First-principles data

With r²SCAN, we obtain for Lu₄ScCd₅ in P4/mmm, tetragonal a formation energy of -0.3 eV/atom.
With GGA-PBEsol, we obtain for InAl₅As₃Bi₃ in P3m1, trigonal a formation energy of -0.1 eV/atom.
With r²SCAN, we obtain for Li₂TaNbO₆ in R3, rhombohedral a formation energy of -2.9 eV/atom.
With r²SCAN, we obtain for MnNi₁₅ in Pm3̄m, cubic a formation energy of 0.1 eV/atom.
Calculations on PbGe6Se3Te4 in R3m with rev-vdW-DF2 yield a formation energy of -0.2 eV/atom.
Calculations on CoAu₂Sn₄ in C2/m, monoclinic with GGA-PBEsol yield a formation energy of -0.2 eV/atom.
Calculations on CaPdO₃ in P6₃mc, hexagonal with GGA-PBEsol yield a formation energy of -1.5 eV/atom.
With SevenNet-l3i5 (machine-learned potential), we obtain for Bi₄SeTe₅ in Imm2, orthorhombic a formation energy of -0.1 eV/atom.
Calculations on Cd4SeTe3 in P3m1 with SevenNet-0 (machine-learned potential) yield a formation energy of -0.5 eV/atom.
Calculations on NbAuGa in P6̄m2, hexagonal with PET-MAD-S 1.6 (machine-learned potential) yield a formation energy of -0.2 eV/atom.
With r2SCAN+rVV10, we obtain for FeS₆F₂ in P1̄, triclinic (in the ferromagnetic phase) a formation energy of -0.7 eV/atom.
Calculations on V₃CAs in Cmcm, orthorhombic with r²SCAN yield a formation energy of -0.6 eV/atom.
Calculations on C₅H₉I₄Hg₂NO₂ in P1, triclinic with rVV10 yield a formation energy of -0.5 eV/atom.
With HSE, we obtain for Ag₂AlGaS₂Te₂ in C2, monoclinic a formation energy of -0.6 eV/atom.
With PET-OMat-S (machine-learned potential), we obtain for Na₆CrS₄ in P6₃mc, hexagonal a formation energy of -0.9 eV/atom.
With rVV10, we obtain for C₂₀H₂₈I₂O₄ in P2₁/c, monoclinic a formation energy of -0.3 eV/atom.